Computed values

At the GGA-PBEsol level, sodium aluminum nitride (NaAl₁₁N₁₂) [P1, #1] (middle pair) shows a cell spin magnetic moment of 4 Bohr magnetons and a maximum site-projected spin moment of 0.332 Bohr magnetons.
At the HSE level, antiperovskite Sc₃InN [Pm3̄m, #221] shows a theoretical band gap of 0.0 eV.
According to OFR2, sodium lithium oxide (Na₅LiO₆) [R32, #155] has a V/N of 12 Å^3/atom.
According to GGA-PBEsol, the (100) facet of Hf-Zr-Sn compound HfZrSn [Pnma, #62] (11.7 Å film) has an E_surf of 1.8 J/m^2.
At the HSEsol level, a sheet of InSbS [C2/m] (1 layer) shows an E_vac − E_CBM of 3.4 eV.
According to GGA-PBEsol, a neutral As monovacancy (7-fold site) in HfZrTiPdNi₃As₄ [P1, #1] (33-atom cell, from the pure elements) has a formation energy of 3.8 eV.
According to HISS, a substitutional B impurity at the C site (site 1 of 4) in disilicon carbide [Cm, #8] (1 in 12) has a DOS within ~0.4 eV of E_F of 0.040 states/eV per atom.
According to PBEsol+DMFT, the (100) facet of SrCo₂GeN [Cmcm, #63] (3.9 Å film) has a theoretical band gap of 0.0 eV.